Computed values

We ran r2SCAN-D4/SMD//B3LYP-D4 on the aqueous cleavage of the Si-O bond of Si(OH)3-OSO2OH (a cluster model of SiO2 in sulfuric acid) by H3PO4 (3 additional explicit H₂O, etchant at 1 mol L⁻¹, associative reaction path) (remark: this method missed its lab check; the change with temperature is unreliable) and found that its decadic logarithm of the Eyring–Polanyi rate per bond in s⁻¹ at 80 °C with etchant at 1 mol dm⁻³ is 6.7 and its decadic logarithm of the Eyring–Polanyi rate per bond in s⁻¹ at 160 °C with etchant at 1 mol dm⁻³ is 7.8.
When Si-N bond scission by aqueous NH3 in Si(NH2)2(OH)-NHSiH3 (a model cluster for Si3N4) (3 additional explicit H₂O, etchant at 1 mol L⁻¹, associative reaction path) is calculated with PBE0-D3(BJ)/SMD//B3LYP-D4 (remark: this method missed its lab check; the change with temperature is unreliable; ωB97M-V's Si-N barriers are far below those from measured etch rates), the decadic logarithm of the Eyring–Polanyi rate per bond in s⁻¹ at 80 °C with etchant at 1 mol dm⁻³ is -1.2.
We ran ωB97M-V/C-PCM//B3LYP-D4 on Si-O bond breaking by HF2⁻(aq) in a cluster model of hydrogen silsesquioxane (SiH3-OSiH3) (3 additional explicit H₂O, etchant at 1 mol L⁻¹, associative reaction path) (remark: this method missed its lab check; the change with temperature is unreliable) and found that its decadic logarithm of the Eyring–Polanyi rate per bond in s⁻¹ at 80 °C with etchant at 1 mol dm⁻³ is 2.0.
When the cleavage of the Si-O bond in the HSQ model cluster SiH2(OH)-OSiH3 by aqueous F⁻ (3 additional explicit H₂O, etchant at 1 mol L⁻¹, associative reaction path) is calculated with LC-ωPBE-D3(BJ)/SMD//B3LYP-D4 (remark: this method missed its lab check; the change with temperature is unreliable; rough, as its top isn't a saddle), the decadic logarithm of the Eyring–Polanyi rate per bond in s⁻¹ at 80 °C with etchant at 1 mol dm⁻³ is 0.8.
When OH⁻-induced rupture of the Si–Si bond in the model SiGeSn cluster Si(SiH3)(SnH3)(OH)-SiH3 in water (3 additional explicit H₂O, etchant at 1 mol L⁻¹, associative reaction path) is calculated with ωB97M-V/C-PCM//B3LYP-D4 (remark: this method missed its lab check; the change with temperature is unreliable), the decadic logarithm of the Eyring–Polanyi rate per bond in s⁻¹ at 80 °C with etchant at 1 mol dm⁻³ is 5.1.
When the aqueous cleavage of the Si-F bond of SiF3-F by NH3 (3 further explicit waters, etchant at 1 mol/L, associative path) is calculated with LC-ωPBE-D3(BJ)/SMD//B3LYP-D4 (remark: this method missed its lab check; the change with temperature is unreliable), the decadic logarithm of the Eyring–Polanyi rate per bond in s⁻¹ at 80 °C with etchant at 1 mol dm⁻³ is 1.5.
We ran r2SCAN-D4/SMD//B3LYP-D4 on H2PO4⁻-promoted hydrolytic scission of the Si–N bond of the Si3N4 model cluster Si(NHSiH3)2(OH)-NHSiH3 in water (3 additional explicit H₂O, etchant at 1 mol L⁻¹, associative reaction path) (remark: this method missed its lab check; the change with temperature is unreliable; ωB97M-V's Si-N barriers are far below those from measured etch rates) and found that its decadic logarithm of the Eyring–Polanyi rate per bond in s⁻¹ at 80 °C with etchant at 1 mol dm⁻³ is 0.6 and its decadic logarithm of the Eyring–Polanyi rate per bond in s⁻¹ at 160 °C with etchant at 1 mol dm⁻³ is 1.0.
When the aqueous cleavage of the Si-Si bond of SiH2(SiH3)-SiH3 (a cluster model of silicon) by F⁻ with NH4⁺ (3 further explicit waters, etchant at 1 mol/L, its parts already together, associative path) is calculated with ωB97M-V/C-PCM//B3LYP-D4 (remark: this method missed its lab check; the change with temperature is unreliable), the log10 k (Eyring, per bond, k in s⁻¹, 80 °C, 1 M preassociated etchant) is -4.1.